Simulation summary

interstitial H near the interface of pseudomorphic In0.5Ga0.5As on InP(001), 3.4 Å into the InP from interface 1, bonded to 1 P at charge +1, bonded to 1 In at charge -1
functional: HISS
remark: one site in one model; one charge is only metastable; its depth differs with its charge; the same calculation in HSE06 missed its lab check
(+1/0) charge transition level above the VBM of In₀.₅Ga₀.₅As: 1.38 eV
(+1/-1) charge transition level above the VBM of In₀.₅Ga₀.₅As: 1.04 eV

O vacancy with added H near the interface of Al₂O₃ on cation-terminated In₀.₅Ga₀.₅As(001), 0.1 Å from interface 1 into the In₀.₅Ga₀.₅As, whose upper (001) face is cation-terminated and abuts Al₂O₃
functional: DFT-HSE06
remark: one site in one model; one charge is only metastable; the passivant doesn't stay bonded at the defect; this method missed its lab check
(+1/0) charge transition level above the VBM of In₀.₅Ga₀.₅As: 1.20 eV
(+1/-1) charge transition level above the VBM of In₀.₅Ga₀.₅As: 1.09 eV
(0/-1) charge transition level above the VBM of In₀.₅Ga₀.₅As: 0.99 eV